## L1₂-ordered Pt3Ag, As_{Ag} center, 1-in-8 replacement
HISS results
DOS near EF (about ±0.4 eV): 0.590 states/eV per atom